Calculated properties

Q: What does HSE06 with spin–orbit coupling give for negative charge carriers (e⁻) in pyrochlore yttrium dititanate?
A: The highest power factor over relaxation time (300 K) is 9.3 ×10¹⁰ W/(m K² s), the highest power factor over relaxation time (600 K) is 26 ×10¹⁰ W/(m K² s) and the highest power factor over relaxation time (900 K) is 36 ×10¹⁰ W/(m K² s).